First-principles data

PBEsol predicts that Sc3Pt2Ga3 [P-62m, hexagonal] has a frequency of the lowest Γ-point optical mode (negative values denote imaginary frequencies) of 81.15 1/cm.
PET-OMat-S (machine-learned potential) predicts that Nb4Mo3Ru2 [P-3m1, trigonal] has a frequency of the lowest Γ-point optical mode (negative values denote imaginary frequencies) of 120.5 1/cm.
PET-OMAD-S (machine-learned potential) gives ordered CdS0.2Se0.8 [I-4, tetragonal] a frequency of the lowest Γ-point optical mode (negative values denote imaginary frequencies) of 45.17 1/cm.
PBEsol gives CrMo2CN2 [P-6m2, hexagonal] a frequency of the lowest Γ-point optical mode (negative values denote imaginary frequencies) of 181.6 1/cm.
PET-OMat-S (machine-learned potential) gives NiHfAs2 [P4/nmm] a frequency of the lowest Γ-point optical mode (negative values denote imaginary frequencies) of 58.42 1/cm.
SevenNet-l3i5 (machine-learned potential) gives SrMnRhGe2 [I-4m2, tetragonal] a frequency of the lowest Γ-point optical mode (negative values denote imaginary frequencies) of 97.68 1/cm.
PET-MAD-S 1.6 (machine-learned potential) predicts that PtPd2Ge4 [R-3m, rhombohedral] has a frequency of the lowest Γ-point optical mode (negative values denote imaginary frequencies) of 42.48 1/cm.
PBEsol gives Au3Cu2Ge [P4/mmm, tetragonal] a frequency of the lowest Γ-point optical mode (negative values denote imaginary frequencies) of 51.56 1/cm.
PET-OMAD-S (machine-learned potential) gives Al2B2N3As [Cm, monoclinic] a frequency of the lowest Γ-point optical mode (negative values denote imaginary frequencies) of 71.28 1/cm.
MEAM (force field) gives Mn5Co [Cmmm, orthorhombic] a frequency of the lowest Γ-point optical mode (negative values denote imaginary frequencies) of 127.9 1/cm.
SevenNet-0 (machine-learned potential) gives WMo2Cr [P4/mmm, tetragonal] a frequency of the lowest Γ-point optical mode (negative values denote imaginary frequencies) of 88.01 1/cm.
PBEsol predicts that LiAg3Cl4 [I-42m, tetragonal] has a frequency of the lowest Γ-point optical mode (negative values denote imaginary frequencies) of 14.37 1/cm.
PET-MAD-S 1.6 (machine-learned potential) predicts that HfNb11 [Cmmm] has a frequency of the lowest Γ-point optical mode (negative values denote imaginary frequencies) of 76.01 1/cm.
SevenNet-l3i5 (machine-learned potential) gives Hf2TaNbO8 [Cmm2, orthorhombic] a frequency of the lowest Γ-point optical mode (negative values denote imaginary frequencies) of 68.15 1/cm.
Stillinger-Weber (force field) predicts that ordered ZnSe0.2Te0.8 [I-4m2, tetragonal] has a frequency of the lowest Γ-point optical mode (negative values denote imaginary frequencies) of 46.89 1/cm.
MACE-MPA-0 (machine-learned potential) predicts that Ti3Ru2 [P4/mmm, tetragonal] has a frequency of the lowest Γ-point optical mode (negative values denote imaginary frequencies) of 63.16 1/cm.
PBEsol predicts that SrCa2Te3 [P-3m1] has a frequency of the lowest Γ-point optical mode (negative values denote imaginary frequencies) of 68.92 1/cm.
PBEsol gives Y4HfRh5 [P4/mmm] a frequency of the lowest Γ-point optical mode (negative values denote imaginary frequencies) of 38.36 1/cm.
PET-MAD-S 1.6 (machine-learned potential) predicts that SrInP [Pnma, orthorhombic] has a frequency of the lowest Γ-point optical mode (negative values denote imaginary frequencies) of 51.48 1/cm.
PBEsol gives KBiSeTe [R3m, rhombohedral] a frequency of the lowest Γ-point optical mode (negative values denote imaginary frequencies) of 69.23 1/cm.
rVV10 gives InGa2Te3 [Cm] a frequency of the lowest Γ-point optical mode (negative values denote imaginary frequencies) of 33.29 1/cm.
PBEsol gives VPd3 [P63/mmc, hexagonal] a frequency of the lowest Γ-point optical mode (negative values denote imaginary frequencies) of 68.91 1/cm.
PBEsol predicts that SrCa3Rh [P-1, triclinic] has a frequency of the lowest Γ-point optical mode (negative values denote imaginary frequencies) of 37.32 1/cm.
PET-OMat-S (machine-learned potential) gives Sr6PtBi2 [P-62m] a frequency of the lowest Γ-point optical mode (negative values denote imaginary frequencies) of 42.86 1/cm.